First-principles data

crystal  system  method  remark  free energy change of the reaction at 25 °C with every gaseous species at 1 bar [eV]  free energy change of the reaction at 400 °C with every gaseous species at 1 bar [eV]  free energy change of the reaction at 900 °C with every gaseous species at 1 bar [eV]
ZnSnO3 glass  reaction Sn-O + H2O → Sn-OH + H-O of one molecule with one Sn-O bond, one representative scissile bond (2.13 Å), attacked Sn centre bound to 6 O, leaving-group O bound to 1 Zn and 2 Sn at 102° and 134° to the scissile bond  r²SCAN+rVV10  this method missed its lab check on reaction energies; a learned potential made the glass; other bonds change too; the search is unsure in glasses with a metal; the molecule falls apart with no barrier; the attacked bond doesn't fully break  1.73  2.41  3.28